r2SCAN+rVV10 gives Si(OEt)4 adsorbed on hydroxylated monoclinic HfO2(-111), with 2.3 terminal OH, 2.3 bridging OH and 2.3 H2O per nm² (undissociated, 0.76 molecules/nm²) (remark: not checked against measurements) an adsorption energy (negative if bound) of -1.40 eV. one-shot HSE06 on r2SCAN+rVV10 orbitals and geometries gives a freestanding (112)-oriented tetragonal ZrO2 (P42/nmc) thin film with a thickness of 12 cation layers (Miller indices referred to a 3.6 × 3.6 × 5.2 Å cell, clean surface) (remark: not checked against measurements) a surface energy (mean of both faces) of 1.53 J/m2, an energy relative to the bulk monoclinic (P21/c) phase of 392.0 meV per cation and an energy of the crystal that it was cut from relative to the bulk monoclinic (P21/c) phase of 96.6 meV per cation. r2SCAN+rVV10 gives rocksalt MgO with 4 Mg replaced by Be in a supercell of 16 formula units (one special quasirandom structure, (001) epitaxial film, biaxial misfit strain -2%, P1) (remark: not checked against measurements) a share of O in the valence band edge of 0.97, a share of O in the conduction band edge of 0.50, a share of Mg in the conduction band edge of 0.32 and a share of Be in the conduction band edge of 0.18. rev-vdW-DF2 gives Si2H6 on the 0.5 ML threefold-O (2×1) precovered W(110) surface (undissociated, 0.88 molecules/nm²) (remark: at best metastable, as a reacted form is lower in r2SCAN+rVV10) a shortest bond from adsorbate H to surface W of 1.98 Å. ωB97X-D3(BJ) predicts that gaseous MgF(NH2)⁻ (doublet, anion of: amidofluoromagnesium) has a Mg-F distance of 1.830 Å, a Mg-N distance of 1.954 Å and a F-Mg-N angle of 123 degrees. optB88-vdW//rev-vdW-DF2 gives CC(C)NH2(ads) on Co(0001) (remark: the same calculation in rev-vdW-DF2 missed its lab check) a formation energy (against CH4(g), NH3(g) and H2(g)) of 4.33 eV. LAK on r2SCAN geometries predicts that an O atom (bonded to 2 In and 1 Ga; 3.38 Å from the defect) at an O vacancy holding one H (charge -1; as H on metal; the missing O was bonded to 1 In, 1 Ga and 1 Zn; nearest metals In at 1.5 Å, Ga at 1.6 Å, Ga at 2.6 Å, Ga at 3.5 Å and Ga at 3.6 Å) in InGaZnO4 in the amorphous phase (remark: such values missed their lab check; a learned potential made the glass; the structure isn't a minimum in HSE06; metals trap two of the electrons, and in HSE06 such forms are almost never as stable as charge +1) has a quadrupole coupling C_Q of ¹⁷O of 4.54 MHz. rev-vdW-DF2 predicts that SiN(CH3)2 adsorbed on Mo(110) (remark: this method missed its lab check) has a formation energy (against CH4(g), NH3(g), SiH4(g) and H2(g)) of -0.27 eV. DFT (r2SCAN) predicts that an In atom (bonded to 4 O; 3.99 Å from the defect) at an O vacancy holding one H (charge +1; as H on metal; the missing O was bonded to 4 In; nearest metals In at 1.9 Å, In at 2.2 Å, In at 2.3 Å, In at 2.5 Å and In at 3.7 Å) in In2O3 in the amorphous phase (remark: such values missed their lab check, which had only other elements; a learned potential made the glass) has a quadrupole coupling C_Q of ¹¹⁵In of 102 MHz and a field-gradient asymmetry η of 0.56. r2SCAN-D4//ωB97X-D3(BJ) predicts that dissociative ionization of gaseous MoH2F4 by electron impact to give rearranged MoH2F3⁺, neutral F and 2 outgoing electrons (remark: not checked against measurements) has a thermochemical threshold energy at 0 K of 12.79 eV. PW6B95-D3(BJ)//ωB97X-D3(BJ) predicts that the gas-phase reaction SiH3N(CH3)2 + HI → SiH3I + HN(CH3)2 (remark: the same calculation in ωB97M-V missed its lab check on activation energies) has a transition-state enthalpy at 298 K (relative to the separated reactants, singlet path, step 2 of 2) of -23.0 kJ/mol. binary-encounter-Bethe (BEB) theory on Hartree-Fock orbitals with an ωB97M-V threshold predicts that gaseous WCl(OH) (name: chloro(hydroxo)tungsten) (remark: not checked against measurements; Hartree-Fock's electronic state may differ from DFT's; a ground state's spin is unsure) has an electron-impact ionization rate coefficient (Maxwellian electrons, kT = 2 eV) of 5.2e-16 m³/s, an electron-impact ionization rate coefficient (Maxwellian electrons, kT = 3 eV) of 3.2e-15 m³/s, an electron-impact ionization rate coefficient (Maxwellian electrons, kT = 5 eV) of 1.7e-14 m³/s and an electron-impact ionization rate coefficient (Maxwellian electrons, kT = 10 eV) of 7.7e-14 m³/s.